{"compound": "knock-on displacement of Cd in GaP at a strain of −1%", "method": "PBEsol with the dimer method", "barrier for return to the original site [eV]": 0.345}
{"compound": "knock-on displacement of Al in GaAs at a strain of +1%", "method": "PBEsol with the dimer method", "barrier for return to the original site [eV]": 0.440}